Simulation summary

With r2SCAN, we obtain for an O atom (bonded to 2 In and 2 Ga; 3.05 Å from the defect) at interstitial H (charge -1; as H on metal; nearest metals Ga at 1.8 Å, In at 1.9 Å, Ga at 2.5 Å, Ga at 2.9 Å and Ga at 3.1 Å) in amorphous In-Ga-O with In:Ga = 2:1 (remark: not checked against measurements; a learned potential made the glass; usually not the lowest form at this charge; without the cell's charged background, about 0.2 eV higher per unit of positive charge; with the core hole its sign may differ) an initial-state O 1s core-level binding energy shift relative to the O average in the defect-free film of 0.23 eV and a change in the atom's initial-state O 1s binding energy on introducing the defect of -0.09 eV.
With r2SCAN, we obtain for an O atom (bonded to 3 In and 1 Zn; 3.15 Å from the defect) at an O vacancy holding two H (charge +2; as one H on metal and a hydroxyl; the missing O was bonded to 3 In and 1 Zn; nearest metals In at 2.0 Å, Zn at 2.3 Å, In at 2.4 Å, In at 2.8 Å and Zn at 2.8 Å) in amorphous In-Ga-Zn oxide (In:Ga:Zn = 2:1:3) (remark: not checked against measurements; a learned potential made the glass; without the cell's charged background, about 0.2 eV higher per unit of positive charge; with the core hole its sign may differ) an initial-state O 1s core-level binding energy shift relative to the O average in the defect-free film of 0.28 eV and a change in the atom's initial-state O 1s binding energy on introducing the defect of -0.01 eV.
Calculations on an O atom (bonded to 1 In, 1 Ga and 1 Zn; 2.95 Å from the defect) at an O vacancy holding two H (charge 0; as two H on metals; the missing O was bonded to 3 In and 1 Zn; nearest metals Zn at 2.3 Å, In at 2.3 Å, In at 2.4 Å, In at 2.5 Å and In at 3.0 Å) in amorphous In-Ga-Zn-O (In:Ga:Zn = 1:3:6) with r2SCAN (remark: not checked against measurements; a learned potential made the glass; with the core hole its sign may differ) yield an initial-state O 1s core-level binding energy shift relative to the O average in the defect-free film of -0.46 eV and a change in the atom's initial-state O 1s binding energy on introducing the defect of 0.04 eV.
Calculations on an O atom (bonded to 2 Ga and 1 Zn; 3.45 Å from the defect) at interstitial H (charge +1; as a hydroxyl; nearest metals Zn at 2.5 Å, In at 2.7 Å, Zn at 3.0 Å, Zn at 3.1 Å and Ga at 3.4 Å) in low-density a-InGaZnO4 model with ρ = 5.24 g·cm⁻³ with r2SCAN (remark: not checked against measurements; a learned potential made the glass; includes a lasting rearrangement of the glass; without the cell's charged background, about 0.2 eV higher per unit of positive charge; with the core hole its sign may differ) yield an initial-state O 1s core-level binding energy shift relative to the O average in the defect-free film of 0.11 eV and a change in the atom's initial-state O 1s binding energy on introducing the defect of 0.12 eV.